Calculated properties

Ag solute at the Σ9 (111)/(-1-15)[1-10] asymmetric tilt GB in fcc Cu, solute replacing Cu at 1.2 Å from the GB plane, coverage of 1 atom per 1.00 nm² | DFT-r2SCAN (remark: this method missed its lab check) | segregation energy relative to a substitutional site in bulk Cu (negative = favorable segregation): -0.32 eV